Calculated properties

* Ba3 Fe2 O9 Ru1 (P$\bar{3}$m1, #164): r²SCAN (remark: doubtful: it includes the strain energy of another functional's geometry) formation energy -2.1 eV per atom
* Ru2IrO6 (P-3m1), +1.6% biaxial strain in the (0001) plane: PBEsol mean atomic volume 9 Å3/atom
* rock-salt lead(II) selenide (Fm$\bar{3}$m, #225), P = 2 GPa: B3PW91 calculated energy gap 1.1 eV; vs expt.: PbSe (cubic, Fm-3m) at ambient pressure: band gap = 0.27 eV (300 K)
* LaYSn2Sb2O12 (P31m), +1.5% biaxial strain in the (0001) plane: PBEsol mean atomic volume 14 Å3/atom
* Ba2 Bi1 Hg2 O1 P1 (Cm, #8): LDA (remark: doubtful: it includes the strain energy of another functional's geometry) formation energy -1.1 eV per atom
* YIn5AlN7 (R3m), +2% biaxial strain in the (0001) plane: PET-OMAD-S (machine-learned potential) E$_{strain}$ 11.08 meV/atom, average in-plane normal stress (+ tensile, − compressive) 7.005 GPa
* MnFe (P-6m2), P-6m2 order with 56% unlike pairs: PBEsol mean atomic volume 10 Å3/atom
* Ca5 Mn5 O13 (P4/m, #83): r²SCAN (remark: not the ground state) electronic density of states near the Fermi level (within about 0.4 eV) 0.064 states/eV per atom, spin polarization ratio near the Fermi energy 99.99 %, maximum site-projected spin moment 3.292 Bohr magnetons